DFT results

With GGA-PBEsol, we obtain for trigonal LiNiSSe (P3m1) a volume of 15 Å³/atom. With r²SCAN, we obtain for monoclinic In$_{3}$AlSb$_{2}$As$_{2}$ (C2) (-1.6% biaxial strain in the (100) plane) a volume of 30 Å³/atom. Calculations on orthorhombic MgZn$_{2}$Se$_{3}$ (Imm2) (+4.5% uniaxial strain along [001]) with r²SCAN yield a volume of 24 Å³/atom. With GGA-PBEsol, we obtain for orthorhombic zirconium disulphide (Pca2$_{1}$) (+0.75% uniaxial strain along [100]) a volume of 19 Å³/atom.